With RPBE//rev-vdW-DF2, we obtain for the formation of 2 O* from surface-bound O2 on the (0001) facet of Ru with CO already adsorbed at an areal density of 9.8 nm⁻² (supercell area of 1.02 nm²) (remark: any barrier to entering the layer is left out) a transition-state energy referenced to the vapour-phase reactant of -0.60 eV.